DFT results

PET-OMat-S (machine-learned potential) gives BaNiSnTe4 (I-4) a ΔEf of -0.52 eV per atom.
MS2 predicts that bcc Sn (Im-3m) (at 0.5 GPa) has a computed bandgap energy of 0.00 eV. Experiment gives Sn (α (gray tin), Fd-3m) at ambient pressure a band gap of 0.0 eV (zero-gap).
r2SCAN gives Au₂BiGaO₄ (#164) a hole effective mass (harmonic mean over directions) of 0.511 m_0.
PBEsol predicts that TiWSi4 (F222) (-1.6% biaxial strain in the (001) plane) has a volume per atom of 13.3 A^3/atom.
HSE06@PBE gives CdTeMoO6 (P-421m) (-2.4% biaxial strain in the (001) plane) (remark: doubtful: the k-points may have missed a band edge, or a crossing of bands) a computed bandgap energy of 4.49 eV. As measured, unstrained CdTeMoO6 (tetragonal, P-421m) has a band gap of 3.59 eV.
PBE predicts that ZrNb₂TaSi₈ (#21) has a ΔEf of -0.51 eV per atom.
PBEsol predicts that ordered In₀.₇₅Al₀.₂₅ (#123) has a D(E) averaged from about 0.2 eV below to about 0.2 eV above EF of 0.475 states/eV per atom and an average vF of 10.26 10⁵ m/s.
r2SCAN predicts that NaAgSc2Te4 (P4/mmm) has a volume per atom of 26.7 A^3/atom.
HSE06 predicts that Sn₆SiO₈ (#186) has a computed bandgap energy of 2.42 eV.
MACE-MPA-0 (machine-learned potential) gives Mn2PCl (Cm) (remark: doubtful: it relaxed to a cell whose proportions differ from the given one's by over 8%) a ΔEf of -0.45 eV per atom.
LDA gives Sr₂TiNbO₆ (#123) a D(E) averaged from about 0.2 eV below to about 0.2 eV above EF of 0.207 states/eV per atom.
PET-OMAD-S (machine-learned potential) predicts that Ga5AlN6 (P3m1) has a volume per atom of 11.2 A^3/atom.
r2SCAN predicts that CdZn₃S₂Te₂ (#35) (uniaxial strain ε = +0.5% along [001]) has a maximum first-shell bond length around sulfur of 2.569 Å and an average lateral strain of -0.184 %.
GFN1-xTB (tight binding) gives Al₃P₂As (#156) (uniaxial strain ε = -1% along [0001]) an E(ε) − E(0) of 0.835 meV per atom and a uniaxial stress (+ tensile, − compressive) of -1.249 GPa.
PBE+D3 predicts that BiSbSe₃ (#160) (remark: without LO-TO splitting) has a maximum zone-center phonon frequency (no LO-TO splitting) of 193 cm⁻¹.
r2SCAN predicts that Bi₂RuAlO₆ (#148) has a D_calc of 9.131 g/cm³, a mean distance to the closest neighbouring atom of 2.025 Å, an a-axis length of 5.612 Å, a c-axis length of 12.84 Å and a mean Ru-site bond distance (CN = 6) of 2.073 Å.
r2SCAN predicts that CdGePBi (#160) has an average vF of 9.638 10⁵ m/s.
PW91 gives γ′-Fe4N (Pm-3m) (no spin) a D(E) averaged from about 0.4 eV below to about 0.4 eV above EF of 2.104 states/eV per atom.
PET-OMAD-S (machine-learned potential) gives IrCu₃Al₈ (#21) (+1.5% isotropic strain within the (010) plane) an E(ε) − E(0) of 3.013 meV per atom and a mean in-plane stress σ∥ (positive = tensile) of 2.091 GPa.
PBEsol predicts that MnFeNi₂ (#12) (+2% strain along [100], no Poisson relaxation) (remark: not the ground state) has a D(E) averaged from about 0.2 eV below to about 0.2 eV above EF of 1.501 states/eV per atom, an average vF of 2.214 10⁵ m/s, a spin polarization near the Fermi level of 3.43 % and a maximum spin magnetic moment on a single atom of 2.199 Bohr magnetons.
MACE-MPA-0 (machine-learned potential) gives Zn₃Ga₂O₆ (#160) (+2% (0001) biaxial strain, out-of-plane dimension fixed) an E(ε) − E(0) of 9.601 meV per atom and a mean in-plane stress σ∥ (positive = tensile) of 6.284 GPa.
LDA predicts that Nb₃W₃Al₂ (#25) has a volume per atom of 15.8 A^3/atom.
PBEsol gives rock-salt scandium bismuthide (+1% strain along [111], no Poisson relaxation) a mean distance to the closest neighbouring atom of 2.980 Å, a shortest Bi–X distance (X in the first shell) of 2.980 Å and a maximum first-shell bond length around bismuth of 2.980 Å.
PBEsol gives Cs₄NaLiSb₂Cl₁₂ (#139) (uniaxial strain ε = -3% along [001]) an average lateral strain of 0.777 %.